DFT results

LaRhS3 (Pnma) by r2SCAN meta-GGA -> r2SCAN-calculated ε_inf 12.59
CaBiO2Cl (Cmcm) by G0W0 with spin-orbit coupling -> calculated band gap Eg 5.12 eV
Li4TiS4 (I222), no spin by r2SCAN+rVV10 -> ρ 1.93 g cm⁻³, atomization energy per atom 4.12 eV per atom
Ti2FeRh (Fm-3m) by r2SCAN meta-GGA -> ρ 7.47 g cm⁻³, E_hull (compound itself excluded from the hull) 34 meV per atom, atomization energy per atom 5.39 eV per atom, electronic density of states at the Fermi level N(EF) 0.59 per eV per atom